Computed values

formula  functional  Pugh ratio (K/G)  longitudinal sound velocity vL [km/s]  vt [km/s]  average elastic wave velocity vm [km/s]  Debye temp. [K]  minimum lattice contribution to the thermal conductivity [W m⁻¹ K⁻¹]
NASICON-type TlTi2(PO4)3  r²SCAN  2.08  7.19  3.89  4.34  547  1.5